Computed values

ωB97M-V//ωB97X-D3(BJ) predicts that gaseous TiEtCl (name: chloro(ethyl)titanium) (remark: the singlet is spin-contaminated, so the true gap is probably about twice this) has an E(singlet) − E(triplet) of 0.32 eV.
PBE0-D3(BJ)//ωB97X-D3(BJ) gives gaseous MoH2F2 (name: difluorodihydridomolybdenum) (remark: the singlet is spin-contaminated, so the true gap may differ much; a ground state's spin is unsure) an E(singlet) − E(triplet) of 0.21 eV.